tetragonal GeP4PbZn2 [I-4]; rev-vdW-DF2+U; volume: 22.2 Å³/atom
tetragonal ordered Sc0.25In0.25Al0.5N [P-4m2], P = 2.5 GPa; BLYP; volume: 13.0 Å³/atom
tetragonal ordered HgSn0.5Si0.5P2 [I-4]; PET-OMat-S (machine-learned potential); volume: 24.0 Å³/atom
orthorhombic Hf2NTi [Immm]; PET-OMat-S (machine-learned potential); volume: 16.3 Å³/atom